{"compound": "Fe2 Se2 Tl1", "space_group": "I4/mmm", "method": "WC", "magnetization M [Bohr magnetons per atom]": 1.1}
{"compound": "wurtzite MgSe", "system": "uniaxial strain ε = -0.75% along [1-100]", "method": "PBEsol", "length of lattice vector a [angstrom]": 4.199, "unit cell dimension c [angstrom]": 6.796, "calculated density [g/cm3]": 3.287, "mean NN distance [angstrom]": 2.565, "minimum distance from Se to its nearest neighbors [angstrom]": 2.565, "longest Se bond length in the first coordination shell [angstrom]": 2.575, "experiment": "unstrained MgSe (hexagonal, P63mc): a = 4.145, c = 6.723 Å; unstrained MgSe (rock salt, Fm-3m): density 4.21 g/cm³"}
{"compound": "C1 N1 Nb1 W1", "space_group": "P3m1", "system": "3 GPa", "method": "LDA", "theoretical bandgap energy [eV]": 0.0}
{"compound": "Mn3 N1", "space_group": "P6_322", "system": "(10-10) biaxial strain, ε = +0.8%", "method": "SevenNet-l3i5 (machine-learned potential)", "E(ε) − E(0) [meV per atom]": 1.262, "mean in-plane stress (negative in compression) [GPa]": 2.403}
{"compound": "purple plague (AuAl2)", "space_group": "Fm-3m", "method": "r2SCAN", "theoretical bandgap energy [eV]": 0.0, "experiment": "band gap 0 eV (a metal, no gap)"}
{"compound": "Ga1 Ni1 Ta1", "space_group": "P-62m", "method": "PET-OMat-S (machine-learned potential)", "atomic volume [Å³/atom]": 14}
{"compound": "Ag2 Se1 Te2", "space_group": "C2/m", "system": "(001) biaxial strain, ε = -1.5%", "method": "PBEsol", "atomic volume [Å³/atom]": 25}
{"compound": "W2Mo2CrN5", "space_group": "P3m1", "system": "+1.5% uniaxial strain along [0001], other dimensions held", "method": "PBEsol", "density of states within about 0.2 eV of the Fermi energy [states/eV per atom]": 0.636, "E(ε) − E(0) [meV per atom]": 4.916, "uniaxial stress (tension positive) [GPa]": 11.56}
{"compound": "La2Bi4O9", "space_group": "C2", "method": "HSE06", "theoretical bandgap energy [eV]": 2.5}
{"compound": "M'-LuTaO4", "space_group": "P2/c", "method": "PBEsol", "optical transition energy (median) [eV]": 8.469}
{"compound": "RbPtO6I", "space_group": "P-31c", "method": "SevenNet-0 (machine-learned potential)", "formation energy per atom [eV atom⁻¹]": -0.8}
{"compound": "C2 Ti1 V2", "space_group": "Immm", "method": "HSE06", "density of states within about 0.2 eV of the Fermi energy [states/eV per atom]": 0.271, "modulus of rigidity (Hill average) [GPa]": 157.3, "E_VRH [GPa]": 382.9, "Poisson's ratio from the Hill-averaged bulk and shear moduli": 0.217, "vL (polycrystal) [km s⁻¹]": 9.029, "shear sound speed (polycrystalline) [km s⁻¹]": 5.428}
{"compound": "Ag1 Ba1 Mg2 Si1", "space_group": "I4mm", "system": "(001) biaxial strain, ε = +2%", "method": "PBEsol", "atomic volume [Å³/atom]": 25}
{"compound": "Cs1 F6 Sn1 Tl1", "space_group": "P312", "method": "PBEsol0", "theoretical Eg (direct) [eV]": 7.032}
{"compound": "Ge1 Ru2 Si1", "space_group": "P2_1", "system": "(010) biaxial strain, ε = -1.2%", "method": "r2SCAN", "longest Ru bond length in the first coordination shell [angstrom]": 2.954, "lattice strain perpendicular to the (010) planes [%]": 1.398}
{"compound": "monoclinic Pt3Si", "system": "(001) biaxial strain, ε = +1.5%", "method": "r2SCAN+SOC", "density of states within about 0.2 eV of the Fermi energy [states/eV per atom]": 0.191}